rhombohedral calcium cyanamide [No. 166] was studied in r²SCAN, where its bulk modulus B_0 equals 75 GPa.
Within GGA-PBE, rhombohedral Sn2V3Nb3 [No. 155] is found to have a bulk modulus B_0 of 159 GPa.
Within GGA-PBE, orthorhombic Pd2ErSi [No. 62] is found to have a bulk modulus B_0 of 131 GPa.
rhombohedral barium hexafluorosilicate [No. 166] was studied in r²SCAN+rVV10, where its bulk modulus B_0 equals 68 GPa.
Within r²SCAN, monoclinic Ni2YB2 [No. 15] is found to have a bulk modulus B_0 of 173 GPa.
orthorhombic CaSiB3 [No. 65] was studied in r²SCAN, where its bulk modulus B_0 equals 121 GPa.
tetragonal WNa4O5 [No. 87] (treated as non-magnetic) was studied in r²SCAN, where its bulk modulus B_0 equals 57 GPa.
Ce2Os3Ir [P63/mmc] was studied in GGA-PBE, where its bulk modulus B_0 equals 201 GPa.
Within r²SCAN, A15 RhV3 is found to have a bulk modulus B_0 of 234 GPa.
Within r²SCAN, hexagonal SnZr4B2Te [No. 187] is found to have a bulk modulus B_0 of 118 GPa.
tetragonal NbEuO2N [No. 123] was studied in r²SCAN, where its bulk modulus B_0 equals 206 GPa.
triclinic W3TiO8 [No. 1] was studied in r²SCAN, where its bulk modulus B_0 equals 274 GPa.
Within r²SCAN, tetragonal AlLiSi2N4 [No. 82] is found to have a bulk modulus B_0 of 203 GPa.
Within r²SCAN, orthorhombic CuSi2N3 [No. 36] is found to have a bulk modulus B_0 of 141 GPa.
cubic Ru2TaTi [No. 225] was studied in GGA-PBE, where its bulk modulus B_0 equals 235 GPa.
Within r²SCAN, orthorhombic NiVB [No. 62] is found to have a bulk modulus B_0 of 280 GPa.